Calculated properties

WCo4Al (space group P-3m1), Fe substituting for Co (site 2 of 3), 1 in 24 by GGA-PBEsol -> density of states within about 0.4 eV of the Fermi level 1.311 states/eV per atom, spin polarisation near the Fermi level -5.34 %, net spin moment of the cell 4.721 μB, largest spin moment on one atom 0.565 μB